Simulation summary

rev-vdW-DF2//r²SCAN+rVV10 predicts that XeF2 adsorbed on α-cristobalite SiO2(101) with 4.9 Si-CH3 per nm² (coverage 0.61 per nm², intact) (remark: not checked against measurements; at best metastable, as a reacted form is lower in r2SCAN+rVV10) has a ΔE_ads (negative means binding) of -0.22 eV.

RPA+rSE@PBEsol//r²SCAN+rVV10 gives CH4 adsorbed on hydroxylated α-Al2O3(0001), with 15.3 bridging OH per nm² (coverage 0.73 per nm², intact) (remark: not checked against measurements) a ΔE_ads (negative means binding) of -0.14 eV.